Simulation summary

| formula | space group | theory | room-temperature resistivity [micro-ohm cm] |
|---|---|---|---|
| cubic silver germanide (Ag₃Ge) | Pm-3m | DFT-PBEsol | 11 |